Simulation summary

| compound | case | functional | remark | result |
|---|---|---|---|---|
| Si(100)-(2×1), with one H on each dimer atom | reaction Si-H* + SiHCl3 → Si-SiHCl2* + HCl (ligand exchange on a hydrogen-ended surface), 1.18 nm² cell | transition-state theory on ωB97M-V//r²SCAN+rVV10 | not checked against measurements | log10 of the rate constant of crossing the barrier in s⁻¹ (from the adsorbed state, 300 °C) -5.4; log10 of the rate constant of crossing the barrier in s⁻¹ (from the adsorbed state, 400 °C) -2.7 |
| amorphous SiO2 with 4.1 OH per nm² | etch step (*O)SiF3 + H2O(g) + H2O(g) → *OH + H2O(g) + SiF3(OH)(g) (H2O breaking the last Si-O back bond, with a second H2O as the proton's relay; once the site has reacted with 2 HF), at the Si that starts bonded to F at 1.56, F at 1.57, F at 1.57 and O at 1.60 Å, whose 1.60 Å bond breaks, 1.45 nm² cell | transition-state theory on r²SCAN+rVV10 | this method missed its lab check on barriers; one patch of a glass that a learned potential made; one site of one small amorphous model; the products lie above the transition state; the surface is metastable, as it has a lower form | log10 of the rate constant of crossing the barrier in s⁻¹ (from the adsorbed state, 25 °C) 2.8; log10 of the rate constant of crossing the barrier in s⁻¹ (from the adsorbed state, 250 °C) 7.7; log10 of the rate constant of crossing the barrier in s⁻¹ (from the adsorbed state, 600 °C) 10.3 |
| otherwise clean Si(001)-2×1, with its top layer of Ge | reaction PHC(CH3)3* → PC(CH3)3* + H* (decomposition of an adsorbed fragment; the group's H moves to a surface Ge atom that is three or more bonds from its site, and its P atom bonds to a surface Ge atom that is two bonds from its site) at the two atoms of one dimer (Ge-PHC(CH3)3 and Ge-H), 2.36 nm² cell | transition-state theory on r²SCAN+rVV10 | this method missed its lab check on barriers | log10 of the rate constant of crossing the barrier in s⁻¹ (400 °C) 3.6; log10 of the rate constant of crossing the barrier in s⁻¹ (600 °C) 5.7; log10 of the rate constant of crossing the barrier in s⁻¹ (800 °C) 7.1; log10 of the rate constant of crossing the barrier in s⁻¹ (1000 °C) 8.0 |